First-principles data

Ge4SeS3 (P-1), P on Se's site, an ordered alloy, in the growth that favours it most, with chemical potentials relative to the elements of -0.09 eV for P and -0.48 eV for Se | r²SCAN+rVV10 with HSE06 band edges (remark: not checked against measurements) | energy of formation for net charge +1 with the electron chemical potential at the VBM 1.22 eV | energy of formation for net charge 0 with the electron chemical potential at the VBM 1.17 eV | energy of formation for net charge -1 with the electron chemical potential at the VBM 1.21 eV | formation energy with the Fermi level at midgap 0.40 eV